crystal & symmetry & system & method & electronic density of states near the Fermi level (within about 0.2 eV) [states/eV per atom] & spin polarisation of the electronic states near the Fermi level [%] & max. atomic spin moment m_s [μB] \\
\hline
tetragonal ScFe2Ga4 & I4/mmm & 8 GPa & DFT (LDA) & 0.615 & -6.04 & 1.566 \\